Computed values

Mo$_3$Cr(110) surface [#123], 8.7 Å thick layer | DFT (LDA) | vacuum work function: 4.85 eV
CaH$_2$F$_4$ [#70], neutral vacant fluorine site, cell size N$_{atoms}$ = 28 | DFT-r2SCAN | cell spin magnetic moment: 0.999 Bohr magnetons
perovskite lanthanum indate, indium-site yttrium, 1/8 substitution | DFT-HSE06 | calculated largest gap near E$_F$: 4.642 eV | calculated E$_{LUMO}$ − E$_{HOMO}$: 4.642 eV
Ag$_3$Zn$_6$Ga$_2$BO$_{12}$ [#23] | DFT-r2SCAN | effective mass of electrons: 0.22 m_e
Al$_3$In$_2$GaP$_4$As$_2$ [#8] | DFT (LDA) (remark: doubtful: it includes the strain energy of another functional's geometry) | formation energy referenced to the Cm phases of In$_5$GaP$_4$As$_2$ and Al$_5$GaP$_4$As$_2$: 7.448 meV per atom
YbPtGe(010) surface [#62], 6.5 Å thick layer | MACE-MPA-0 (machine-learned potential) | E$_{surf}$: 1.04 J m-2
YPo(10-10) surface [#225], 7.6 Å thick layer | DFT-r2SCAN | mean NN distance: 3.098 Å | distance between the top and bottom atomic planes of the slab: 6.625 Å | smallest interatomic separation: 3.012 Å
FeCo$_3$Ge [#63] | DFT (LDA) | net spin moment: 1.23 μB/atom
Sc4FeTe [C2/c], (010) surface, 12.1 Å film | DFT-HSE06 | near-Fermi-level density of states (DOS, window half-width ≈ 0.2 eV): 0.715 states/eV per atom
Cd$_2$ZnTe$_3$(010) surface [#9], 13.5 Å thick layer | vdW-DF2 | ionization potential: 5.50 eV
TiVFeCo [F-43m], (110) surface, 4.1 Å film | DFT-PBEsol | near-Fermi-level density of states (DOS, window half-width ≈ 0.2 eV): 1.121 states/eV per atom | maximum spin magnetic moment on a single atom: 0.000 Bohr magnetons
La$_{12}$InSn$_3$ [#123] | DFT-PBEsol | near-Fermi-level density of states (DOS, window half-width ≈ 0.4 eV): 1.182 states/eV per atom
TiIrPt [#194] | DFT-PBEsol (remark: without LO-TO splitting) | highest Γ-point phonon frequency: 280 cm^-1
Rh$_2$Cu$_5$(100) surface [#15], 11.4 Å thick layer | r2SCAN+D3(BJ) | E$_{surf}$: 2.46 J m-2
Ag$_2$BiO$_3$ [#34] | MACE-MPA-0 (machine-learned potential) | ΔE$_f$: -0.71 eV/atom
antifluorite potassium polonide(111) surface, 19.1 Å thick layer | WC (remark: doubtful: it includes the strain energy of another functional's geometry) | E$_{surf}$: 0.13 J m-2